Crystal & Space group & System & Theory & Remark & Result \\
\hline
tetragonal PbO & - & +3% biaxial strain in the (110) plane, other dimensions held & r²SCAN+rVV10 & without LO-TO splitting & highest Γ-point phonon frequency 415 1/cm \\
rhombohedral Al₇InAs₅P₃ & R3m & - & PET-OMat-S+D3(BJ) (machine-learned potential) & - & Voigt–Reuss–Hill shear modulus 39.00 GPa; polycrystalline Young's modulus (Hill) 99.65 GPa; elastic modulus C11 133.4 GPa; elastic modulus C12 48.14 GPa; elastic modulus C13 40.35 GPa; elastic modulus C33 147.2 GPa \\